Calculated properties

Calculations on the reaction [C4H9S]* + HfCl4 → Cl* + [C4H9S]HfCl3 at a full inhibitor layer of butanethiol (bound by BuSH → C4H9S* + ½ H2; 7.0 per nm²), less one molecule per cell, on bare Rh(111) surface (0.99 nm² supercell, gas pressure 10 Pa) with transition-state theory on rev-vdW-DF2//r²SCAN+rVV10 (remark: not checked against measurements; a higher saddle may lie on the way; from a constrained structure, not a true saddle; its electronic state is in doubt; r2SCAN+rVV10's magnetism here may be an artefact; the reference layer relaxed to a lower form; the separated products may be too high; with estimated vibrations) yield a log10(net TOF / s⁻¹) at 150 °C, without competing reactions of -31.9, a log10(net TOF / s⁻¹) at 250 °C, without competing reactions of -25.9 and a log10(net TOF / s⁻¹) at 350 °C, without competing reactions of -21.8.

Calculations on the reaction [C5H4N]* + Ru(chd)(CO)3 → [C5H4N]Ru(chd)(CO)2* + CO (Ru(chd)(CO)3 = tricarbonyl(1,3-cyclohexadiene)ruthenium) at a full inhibitor layer of pyridine (bound by pyridine → C5H4N* + ½ H2; 4.7 per nm²) on bare Cu(111) surface (1.48 nm² supercell, gas pressure 10 Pa) with transition-state theory on rev-vdW-DF2//r²SCAN+rVV10 (remark: not checked against measurements; a surface atom is drawn up, over an unknown barrier; from a constrained structure, not a true saddle; the final products' energy is unknown; with estimated vibrations) yield a log10(net TOF / s⁻¹) at 150 °C, without competing reactions of -35.5, a log10(net TOF / s⁻¹) at 250 °C, without competing reactions of -28.7 and a log10(net TOF / s⁻¹) at 350 °C, without competing reactions of -24.1.